Simulation summary

Cu₂InGaS₄ (space group No. 82) / DFT-r2SCAN / elastic constant (C16) -0.7 GPa
V₂O₅ (space group No. 9) / DFT-r2SCAN / elastic constant (C46) -6.5 GPa
CdBeTe₂ (space group No. 33) / r2SCAN+rVV10 and r2SCAN / elastic constant (C11) 81.4 GPa / elastic constant (C12) 37.9 GPa / elastic constant (C13) 27.0 GPa / elastic constant (C22) 86.3 GPa / elastic constant (C23) 30.1 GPa / elastic constant (C33) 101 GPa
MgNiP₂O₇ (space group No. 5) / PBEsol+U / elastic constant (C44) 100 GPa / elastic constant (C55) 71.0 GPa / elastic constant (C66) 37.9 GPa / elastic constant (C15) 11.4 GPa / elastic constant (C25) 17.8 GPa / elastic constant (C35) 12.1 GPa
SnP₂Se₆ (space group No. 146) / r2SCAN+rVV10 and r2SCAN / elastic constant (C11) 71.0 GPa / elastic constant (C12) 17.0 GPa / elastic constant (C13) 3.2 GPa / elastic constant (C33) 29.4 GPa / elastic constant (C44) 7.6 GPa / elastic constant (C14) -0.3 GPa
YZrO₃ (space group No. 5) / DFT-r2SCAN / elastic constant (C11) 290 GPa / elastic constant (C12) 116 GPa / elastic constant (C13) 118 GPa / elastic constant (C22) 278 GPa / elastic constant (C23) 111 GPa / elastic constant (C33) 267 GPa
Gd₃CdAlS₇ (space group No. 173) / r2SCAN and HSE06 / elastic constant (C11) 101 GPa / elastic constant (C12) 32.5 GPa / elastic constant (C13) 42.9 GPa / elastic constant (C33) 94.2 GPa / elastic constant (C44) 38.0 GPa
wittichenite-type Cu₃SbS₃ / DFT-r2SCAN / elastic constant (C11) 56.1 GPa / elastic constant (C12) 35.3 GPa / elastic constant (C13) 38.2 GPa / elastic constant (C22) 49.1 GPa / elastic constant (C23) 44.0 GPa / elastic constant (C33) 96.3 GPa